Calculated properties

At the GGA-PBEsol level, the (100) face of lithium iron arsenide (space group P4/nmm, tetragonal) (3.8 Å film) shows a work function of 4.20 eV. At the GGA-PBEsol level, the (100) face of TiCrSi₂ (space group Imm2, orthorhombic) (4.4 Å film) (remark: doubtful) shows a mean distance to the nearest neighbour of 2.375 Å, a distance between the film's outermost nuclei of 3.175 Å and a shortest distance between two atoms of 2.031 Å.